First-principles data

crystal & space group & functional & onset of strong absorption (10 per μm) [eV] & reflectance at 589 nm [%] & refractive index at 589 nm & extinction coefficient at 589 nm & refractive index at 193 nm & extinction coefficient at 193 nm \\
\hline
InAl$_{2}$Ga$_{2}$Sb$_{5}$ & No. 44 & GW (G0W0@r2SCAN) & 2.226 & 37.24 & 4.098 & 0.359 & 0.992 & 2.569 \\
Sr$_{2}$HfZrO$_{6}$ & No. 83 & TASK & 5.693 & 9.959 & 1.922 & 0.000 & 2.417 & 0.453 \\
CsMgAgS$_{2}$ & No. 67 & DFT (r2SCAN) & 3.806 & 14.55 & 2.233 & 0.000 & 1.759 & 1.360 \\
LuTaO$_{4}$ & No. 88 & hybrid DFT (HSE06) & 6.464 & 11.61 & 2.034 & 0.000 & 2.759 & 0.112 \\